DFT results

r2SCAN gives a Ga atom (bonded to 4 O; 2.90 Å from the defect) at an O vacancy (charge +2; the missing O was bonded to 1 In and 2 Ga; nearest metals Ga at 2.0 Å, Ga at 2.3 Å, In at 2.5 Å, Ga at 2.9 Å and Ga at 3.1 Å) in amorphous InGaO_x (In/Ga = 1/2) (remark: not checked against measurements; a learned potential made the glass; without the cell's charged background, about 0.2 eV higher per unit of positive charge; with the core hole its sign may differ) an initial-state Ga 1s core-level shift (CLS) from the mean Ga binding energy in the defect-free film of 0.40 eV and a Ga 1s BE shift (initial state only, same atom, defective minus pristine) of 0.13 eV. r2SCAN predicts that a Ga atom (bonded to 5 O; to 4 O without the defect; 2.49 Å from the defect) at interstitial H (charge -1; as a hydroxyl; nearest metals Ga at 2.4 Å, Ga at 2.5 Å, Zn at 2.8 Å, Ga at 2.9 Å and Ga at 3.0 Å) in amorphous GaZnO_x (Ga/Zn = 5/1) (remark: not checked against measurements; a learned potential made the glass; metals trap two of the electrons; includes a lasting rearrangement of the glass; without the cell's charged background, about 0.2 eV higher per unit of positive charge; with the core hole its sign may differ) has an initial-state Ga 1s core-level shift (CLS) from the mean Ga binding energy in the defect-free film of -0.08 eV and a Ga 1s BE shift (initial state only, same atom, defective minus pristine) of -0.14 eV. r2SCAN predicts that a Ga atom (bonded to 4 O; 2.23 Å from the defect) at an O vacancy with two H 4.2 and 7.2 Å away (charge +2; as one H on metal and a hydroxyl; the missing O was bonded to 3 Ga; the metals nearest to the vacant site are Ga at 1.9 Å, Ga at 2.2 Å, Ga at 2.3 Å, Ga at 3.0 Å and Ga at 3.0 Å) in amorphous InGaO_x (In/Ga = 1/5) (remark: not checked against measurements; a learned potential made the glass; without the cell's charged background, about 0.2 eV higher per unit of positive charge; with the core hole its sign may differ) has an initial-state Ga 1s core-level shift (CLS) from the mean Ga binding energy in the defect-free film of 0.38 eV and a Ga 1s BE shift (initial state only, same atom, defective minus pristine) of 0.00 eV. r2SCAN gives a Ga atom (bonded to 4 O; 3.82 Å from the defect) at an O vacancy (charge 0; the missing O was bonded to 1 Ga and 3 Zn; nearest metals Zn at 1.4 Å, Ga at 1.7 Å, Zn at 2.5 Å, Zn at 2.7 Å and Zn at 2.8 Å) in amorphous GaZnO_x (Ga/Zn = 1/2) (remark: not checked against measurements; a learned potential made the glass; with the core hole its sign may differ) an initial-state Ga 1s core-level shift (CLS) from the mean Ga binding energy in the defect-free film of 0.00 eV and a Ga 1s BE shift (initial state only, same atom, defective minus pristine) of 0.01 eV. r2SCAN gives a Ga atom (bonded to 4 O; 3.77 Å from the defect) at interstitial H (charge +1; as a hydroxyl; nearest metals Ga at 2.4 Å, Ga at 2.5 Å, Ga at 2.7 Å, Ga at 3.0 Å and Ga at 3.5 Å) in non-crystalline Ga2O3 (remark: not checked against measurements; a learned potential made the glass; includes a lasting rearrangement of the glass; without the cell's charged background, about 0.2 eV higher per unit of positive charge; with the core hole its sign may differ) an initial-state Ga 1s core-level shift (CLS) from the mean Ga binding energy in the defect-free film of -0.30 eV and a Ga 1s BE shift (initial state only, same atom, defective minus pristine) of 0.10 eV. r2SCAN gives a Ga atom (bonded to 4 O; 3.22 Å from the defect) at an O vacancy holding two H (charge 0; as two H on metals; the missing O was bonded to 3 Ga; nearest metals Ga at 1.8 Å, Ga at 2.1 Å, Ga at 2.2 Å, Zn at 3.4 Å and Ga at 3.5 Å) in amorphous Ga-Zn oxide (Ga:Zn = 2:1) (remark: not checked against measurements; a learned potential made the glass; with the core hole its sign may differ) an initial-state Ga 1s core-level shift (CLS) from the mean Ga binding energy in the defect-free film of -0.06 eV and a Ga 1s BE shift (initial state only, same atom, defective minus pristine) of -0.02 eV. r2SCAN gives a Ga atom (bonded to 4 O; 3.30 Å from the defect) at an O vacancy holding one H (charge +1; as H on metal; the missing O was bonded to 1 In, 1 Ga and 1 Zn; nearest metals Zn at 1.8 Å, In at 2.0 Å, Ga at 2.5 Å, Ga at 3.3 Å and In at 3.7 Å) in InGaZnO4 (amorphous, quench rate = 3 K/ps) (remark: not checked against measurements; a learned potential made the glass; without the cell's charged background, about 0.2 eV higher per unit of positive charge; with the core hole its sign may differ) an initial-state Ga 1s core-level shift (CLS) from the mean Ga binding energy in the defect-free film of 0.08 eV and a Ga 1s BE shift (initial state only, same atom, defective minus pristine) of -0.06 eV. r2SCAN predicts that a Ga atom (bonded to 4 O; 3.14 Å from the defect) at an O vacancy (charge +2; the missing O was bonded to 1 In, 2 Ga and 1 Zn; nearest metals In at 2.3 Å, Zn at 2.4 Å, Ga at 2.6 Å, Ga at 2.7 Å and Ga at 3.1 Å) in amorphous phase of In-Ga-Zn-O with 3:2:1 cation stoichiometry (remark: not checked against measurements; a learned potential made the glass; without the cell's charged background, about 0.2 eV higher per unit of positive charge; with the core hole its sign may differ) has an initial-state Ga 1s core-level shift (CLS) from the mean Ga binding energy in the defect-free film of -0.10 eV and a Ga 1s BE shift (initial state only, same atom, defective minus pristine) of -0.12 eV. r2SCAN gives a Ga atom (neighbours O at 1.86, 1.90 and 1.91 Å; H at 1.56 Å; nearest metal Ga at 2.93 Å; 1.56 Å from the defect) at an O vacancy holding one H (charge -1; as H on metal; the missing O was bonded to 1 Ga and 3 Zn; nearest metals Ga at 1.8 Å, Zn at 2.6 Å, Zn at 2.6 Å, Zn at 2.7 Å and Ga at 2.8 Å) in amorphous GaZnO_x (Ga/Zn = 1/1) (remark: not checked against measurements; a learned potential made the glass; metals trap two of the electrons; includes a lasting rearrangement of the glass; without the cell's charged background, about 0.2 eV higher per unit of positive charge; with the core hole its sign may differ) an initial-state Ga 1s core-level shift (CLS) from the mean Ga binding energy in the defect-free film of 0.62 eV and a Ga 1s BE shift (initial state only, same atom, defective minus pristine) of 0.40 eV. r2SCAN gives a Ga atom (neighbours O at 1.88, 1.93, 1.95, 1.98 and 2.06 Å; nearest metal Ga at 2.93 Å) in amorphous InGaO_x (In/Ga = 1/1) (defect-free quenched configuration #8) (remark: not checked against measurements; a learned potential made the glass) an initial-state Ga 1s core-level shift (CLS) from the mean Ga binding energy in the defect-free film of -0.37 eV. r2SCAN gives a Ga atom (bonded to 4 O; 3.84 Å from the defect) at an O vacancy with one H 3.6 Å away (charge -1; as H on metal; the missing O was bonded to 2 In and 2 Zn; the metals nearest to the vacant site are In at 1.8 Å, In at 2.1 Å, Zn at 2.3 Å, Zn at 2.4 Å and In at 3.5 Å) in amorphous phase of In-Ga-Zn-O with 1:1:4 cation stoichiometry (remark: not checked against measurements; a learned potential made the glass; it may ionize in a larger cell; metals trap two of the electrons, and in HSE06 such forms are almost never as stable as charge +1; without the cell's charged background, about 0.2 eV higher per unit of positive charge; with the core hole its sign may differ) an initial-state Ga 1s core-level shift (CLS) from the mean Ga binding energy in the defect-free film of 0.20 eV and a Ga 1s BE shift (initial state only, same atom, defective minus pristine) of 0.26 eV. r2SCAN gives a Ga atom (bonded to 5 O; to 4 O without the defect; 3.49 Å from the defect) at interstitial H (charge +1; as a hydroxyl; nearest metals Zn at 2.3 Å, Zn at 2.4 Å, Ga at 2.4 Å, Ga at 2.5 Å and In at 3.0 Å) in amorphous In-Ga-Zn oxide (In:Ga:Zn = 2:3:1) (remark: not checked against measurements; a learned potential made the glass; without the cell's charged background, about 0.2 eV higher per unit of positive charge; with the core hole its sign may differ) an initial-state Ga 1s core-level shift (CLS) from the mean Ga binding energy in the defect-free film of -0.42 eV and a Ga 1s BE shift (initial state only, same atom, defective minus pristine) of 0.02 eV. r2SCAN gives a Ga atom (bonded to 4 O; 3.91 Å from the defect) at an O vacancy (charge 0; the missing O was bonded to 1 In and 2 Ga; nearest metals Ga at 1.3 Å, In at 1.9 Å, Ga at 2.0 Å, Zn at 3.3 Å and Ga at 3.4 Å) in amorphous phase of In-Ga-Zn-O with 1:4:1 cation stoichiometry (remark: not checked against measurements; a learned potential made the glass; with the core hole its sign may differ) an initial-state Ga 1s core-level shift (CLS) from the mean Ga binding energy in the defect-free film of -0.08 eV and a Ga 1s BE shift (initial state only, same atom, defective minus pristine) of -0.05 eV. r2SCAN gives a Ga atom (bonded to 3 O and 1 H; to 4 O without the defect; 1.45 Å from the defect) at an O vacancy holding one H (charge -1; as H on metal; the missing O was bonded to 2 Ga and 1 Zn; nearest metals Ga at 1.5 Å, Ga at 1.6 Å, Zn at 2.0 Å, Ga at 3.5 Å and Zn at 3.5 Å) in amorphous phase of In-Ga-Zn-O with 1:3:2 cation stoichiometry (remark: not checked against measurements; a learned potential made the glass; metals trap two of the electrons, and in HSE06 such forms are almost never as stable as charge +1; without the cell's charged background, about 0.2 eV higher per unit of positive charge; with the core hole its sign may differ) an initial-state Ga 1s core-level shift (CLS) from the mean Ga binding energy in the defect-free film of 0.01 eV and a Ga 1s BE shift (initial state only, same atom, defective minus pristine) of 0.07 eV.